DFT results

At the r²SCAN level, the point defect In$_{Si}$ (site 2 of 2) in VSiC$_2$ (space group P3m1, No. 156) (1 in 8) shows a lattice parameter along the a axis of 3.163 Å, a c-axis lattice parameter of 10.35 Å, an average of the 4 shortest interatomic distances from the doping site of 2.146 Å and a volume change per atom of 2.940 %.
According to PET-OMat-S (machine-learned potential), a free-standing 2D crystal of Pb$_3$Br$_4$Cl$_2$ (remark: doubtful: the cell and its end members may not have kept one structure) has a mixing enthalpy ΔH$_{mix}$ with respect to PbBr$_2$ and PbCl$_2$ in the same 2D structure of 0.203 meV/atom.
According to RPBE, P substituting for Se (site 1 of 2) in Ge2SSe3 (space group C2) (under +2% of biaxial strain in the (100) plane ({001} on the underlying tetragonal axes), 1 in 18) has a total spin moment per cell of 1 Bohr magnetons and a maximum atom-resolved spin moment of 0.767 Bohr magnetons.
At the r²SCAN level, rhombohedral GeTe (remark: doubtful: it includes the strain energy of another functional's geometry) shows a formation energy of -0.02 eV atom⁻¹. As measured, it has a formation enthalpy of -33.5 kJ/mol.
According to PET-MAD-S 1.6+D3(BJ) (machine-learned potential), Cs$_2$TiBrICl$_4$ (space group I4mm, No. 107) has a formation energy of -2.07 eV atom⁻¹.
At the PBE level, the (11-20) surface of wurtzite AlAs (space group P6$_3$mc, No. 186) (16.2 Å film) shows a mean nearest-neighbour (NN) spacing of 2.461 Å, a z$_{max}$ − z$_{min}$ of the slab's atomic positions of 14.57 Å and a minimum interatomic distance of 2.421 Å.
At the PBE+D3(BJ) level, a free-standing 2D crystal of Ta$_2$Mo$_2$O$_{11}$ (space group R-3m, No. 166) (1 layer) shows a formation energy of -2.35 eV atom⁻¹.
At the LDA level, a thin film exposing the (11-20) face of MgAl$_2$ (about 7 Å thick ({110} on the underlying cubic axes)) (remark: doubtful) shows a density of states within about 0.2 eV of the Fermi energy of 0.552 states/eV per atom.
According to SevenNet-l3i5 (machine-learned potential), FeCu$_3$ (space group P4/mmm, No. 123) has a V/N of 12.0 Å³/atom.
According to PBE, the (100) surface of ordered PdGe$_{0.5}$Si$_{0.5}$ (space group Pmn2$_1$, No. 31) (7.0 Å film) has a density of states within about 0.2 eV of the Fermi energy of 0.349 states/eV per atom.
According to PBE, the (100) surface of LaSbTe (space group P4/nmm) (4.4 Å film) has a surface energy γ of 0.46 J/m^2.
At the PBEsol level, the (10-10) surface of NbSiC$_2$ (space group P6$_3$mc, No. 186) (5.5 Å film) shows a CBM depth below vacuum of 4.89 eV.
According to LDA, the (111) surface of diamond-cubic Ge (space group Fd-3m) (6.7 Å film, hydrogen-capped) has a CBM depth below vacuum of 3.29 eV.
According to PET-MAD-S 1.6 (machine-learned potential), the (100) surface of Ga$_5$P$_2$As$_2$Sb (space group Imm2, No. 44) (8.0 Å film) has a surface energy γ of 0.68 J/m^2.
According to PBE+D3(BJ), the (0001) surface of low quartz (SiO$_2$) (7.4 Å film) (remark: doubtful: it includes the strain energy of another functional's geometry) has a surface energy γ of 2.26 J/m^2. In experiments on SiO2 (quartz, P3121), the mean surface energy is 0.78 J/m² (powder).
According to PBEsol, a (111) film of NiAs2 (about 10 Å thick, with Bi for the outermost As) has an E$_{vac}$ − E$_F$ of 4.01 eV.